DFT results

compound  system  functional  remark  NQCC C_Q for ¹⁷O [MHz]  EFG tensor asymmetry
amorphous In-Ga oxide (In:Ga = 1:5)  O atom (bonded to 3 Ga; 3.23 Å from the defect) at an O vacancy (charge +2; the missing O was bonded to 1 In and 2 Ga; nearest metals Ga at 2.2 Å, In at 2.3 Å, Ga at 2.7 Å, Ga at 2.9 Å and Ga at 3.3 Å)  r²SCAN  such values missed their lab check; a learned potential made the glass  4.10  0.32